## aminated m-HfO2(001) slab carrying bridge-bonded NH2 (3.8 nm⁻²) and bridge-bonded OH (3.8 nm⁻²), reaction MoO2Cl2 → MoO2Cl* + Cl*, in-plane cell area 1.06 nm², pressure of the gas 10 Pa
transition-state theory on r2SCAN+rVV10 results
remark: this method missed its lab check on sticking probabilities; a lower path may exist; the product can fall back, so it assumes a further step that takes 1 s; the slab has a lower form
log10 of the net rate per site in s⁻¹, ignoring competing reactions (150 °C): -6.0
log10 of the net rate per site in s⁻¹, ignoring competing reactions (250 °C): -4.9
log10 of the net rate per site in s⁻¹, ignoring competing reactions (350 °C): -4.1
log10 of the net rate per site in s⁻¹, ignoring competing reactions (450 °C): -4.7

## TiN(100) (clean surface), reaction [C2H5S]* + Ru(tmm)(CO)3 → [C2H5S]Ru(tmm)(CO)2* + CO (Ru(tmm)(CO)3 = tricarbonyl(trimethylenemethane)ruthenium) at a full inhibitor layer of diethyl disulfide (bound by Et2S2 → 2 C2H5S*; 2.8 per nm²), less one molecule per cell,, in-plane cell area 1.78 nm², pressure of the gas 10 Pa
transition-state theory on optB88-vdW//r2SCAN+rVV10 results
remark: not checked against measurements; a higher saddle may lie on the way; from a constrained structure, not a true saddle; other bonds change too; with estimated vibrations
log10 of the net rate per site in s⁻¹, ignoring competing reactions (150 °C): -20.5
log10 of the net rate per site in s⁻¹, ignoring competing reactions (250 °C): -16.7
log10 of the net rate per site in s⁻¹, ignoring competing reactions (350 °C): -14.1